DFT results

Q: What does diffusion Monte Carlo on cohesion (with LDA's fixed nodes, against r2SCAN) give for Ba2AsI [R-3m]?
A: The ΔE_coh (DMC − DFT) is 0.00 eV atom⁻¹.

Task: estimate the diffusion Monte Carlo on cohesion (with LDA's fixed nodes, against r2SCAN) result for LiB2C5N [Amm2].
Answer: ΔE_coh (DMC − DFT) -0.06 eV atom⁻¹

Q: What does diffusion Monte Carlo on cohesion (with LDA's fixed nodes, against r2SCAN+rVV10) give for B2As [Fddd]?
A: The ΔE_coh (DMC − DFT) is -0.23 eV atom⁻¹.

Task: estimate the diffusion Monte Carlo on cohesion (with LDA's fixed nodes, against r2SCAN+rVV10) result for AlAsS3 [C2/m].
Answer: ΔE_coh (DMC − DFT) -0.19 eV atom⁻¹

Q: What does diffusion Monte Carlo on cohesion (with LDA's fixed nodes, against r2SCAN) give for SiNCl [Pca21]?
A: The ΔE_coh (DMC − DFT) is 0.05 eV atom⁻¹.

Task: estimate the diffusion Monte Carlo on cohesion (with LDA's fixed nodes, against r2SCAN+rVV10) result for Y3O3TeCl [R3m].
Answer: ΔE_coh (DMC − DFT) -0.02 eV atom⁻¹

Q: What does diffusion Monte Carlo on cohesion (with LDA's fixed nodes, against r2SCAN) give for Cs4OI2 [I4/mmm]?
A: The ΔE_coh (DMC − DFT) is 0.06 eV atom⁻¹.

Q: What does diffusion Monte Carlo on cohesion (with LDA's fixed nodes, against r2SCAN) give for NaSbBrF3 [R32]?
A: The ΔE_coh (DMC − DFT) is 0.00 eV atom⁻¹.

Task: estimate the diffusion Monte Carlo on cohesion (with LDA's fixed nodes, against r2SCAN+rVV10) result for TeSeO6 [R-3].
Answer: ΔE_coh (DMC − DFT) -0.38 eV atom⁻¹

Q: What does diffusion Monte Carlo on cohesion (with LDA's fixed nodes, against r2SCAN) give for Ca2MgBe6Al3P9 [P6_3]?
A: The ΔE_coh (DMC − DFT) is -0.19 eV atom⁻¹.

Q: What does diffusion Monte Carlo on cohesion (with LDA's fixed nodes, against r2SCAN+rVV10) give for uzonite (tetraarsenic pentasulfide)?
A: The ΔE_coh (DMC − DFT) is -0.21 eV atom⁻¹.

Q: What does diffusion Monte Carlo on cohesion (with LDA's fixed nodes, against r2SCAN) give for SiI4 (silicon(IV) iodide) [I-42m]?
A: The ΔE_coh (DMC − DFT) is 0.04 eV atom⁻¹.

Q: What does diffusion Monte Carlo on cohesion (with LDA's fixed nodes, against r2SCAN) give for Sc2Be2C2S [P6_3/mmc]?
A: The ΔE_coh (DMC − DFT) is -0.21 eV atom⁻¹.

Task: estimate the diffusion Monte Carlo on cohesion (with LDA's fixed nodes, against r2SCAN) result for Sb2O5 (antimonic oxide) [C2/c].
Answer: ΔE_coh (DMC − DFT) 0.07 eV atom⁻¹

Task: estimate the diffusion Monte Carlo on cohesion (with LDA's fixed nodes, against r2SCAN) result for MgO (magnesium monoxide) [Fm-3m].
Answer: ΔE_coh (DMC − DFT) -0.12 eV atom⁻¹

Q: What does diffusion Monte Carlo on cohesion (with LDA's fixed nodes, against r2SCAN) give for Li4SbN3 [Ibca]?
A: The ΔE_coh (DMC − DFT) is 0.09 eV atom⁻¹.